LAK on r2SCAN geometries gives an In atom (bonded to 5 O; to 4 O without the defect; 3.94 Å from the defect) at an O vacancy holding one H (charge -1; as H on metal; the missing O was bonded to 1 In and 2 Zn; nearest metals In at 1.7 Å, Zn at 1.8 Å, Zn at 1.9 Å, Zn at 2.5 Å and Zn at 3.2 Å) in amorphous InGaZnO₄ with a low mass density of 5.24 g cm⁻³ (remark: such values missed their lab check, which had only other elements; a learned potential made the glass; metals trap two of the electrons, and in HSE06 such forms are almost never as stable as charge +1; the sign means little, as η is near 1) a C_Q(¹¹⁵In) of -189 MHz.